Calculated properties

Formula; Symmetry; Method; Remark; Formation energy [eV per atom]
BaCa4Zn; P4/mmm; hybrid DFT (HSE06); doubtful: it includes the strain energy of another functional's geometry; -0.02
FeCuSb₂Te₂; Pmc2₁; hybrid DFT (HSE06); not the ground state; -0.07
NiAs-type ScTe; P63/mmc; DFT (r2SCAN); -; -1.36
Al₂Ga₄SeS₅; Cm; rev-vdW-DF2; -; -0.79
Ca4HfPtO8; P2/m; DFT (r2SCAN); -; -2.92
Rb₂K₂OBr₂; I4/mmm; MACE-MPA-0 (machine-learned potential); -; -1.57
PtPd4Cu4; I4/mmm; optPBE-vdW; doubtful: it includes the strain energy of another functional's geometry; -0.08
Ca₃Bi₃As₂PSe₃; Cm; DFT-PBEsol; -; -0.89
Sc2Cu2Zn3; C2/m; DFT-PBEsol; -; -0.31
K₂MnI₆; Fm-3m; DFT (LDA); doubtful: it includes the strain energy of another functional's geometry; -1.06
HgTlCl; P4/nmm; r²SCAN+SOC; -; -0.70
Pt₄SSe₄Te₃; Pm; MACE-MPA-0 (machine-learned potential); doubtful: it includes the strain energy of another functional's geometry; -0.36
CuIrRu₈Ni₆; C2/m; hybrid DFT (HSE06); -; 0.28
Hf₄AuS₈; F-43m; hybrid DFT (HSE06); doubtful: it includes the strain energy of another functional's geometry; -1.51
BaRh6Si4; P-6m2; WC; -; -0.85
H₃InNF₃; Aem2; DFT-PBEsol; -; -1.55